r2SCAN+rVV10 predicts that the reaction Y* + 3 F* + 2 SiCl4(g) → Y vacancy + YFCl2(g) + 2 SiFCl3(g) at a top Y atom (originally bonded to 3 O and 3 F) on surface-fluorinated bixbyite Y2O3(111) (F coverage: 3.1 atoms/nm²) (1.94 nm² surface cell) (remark: this method missed its lab check on which materials etch) has an energy of the overall reaction per atom removed of 7.69 eV.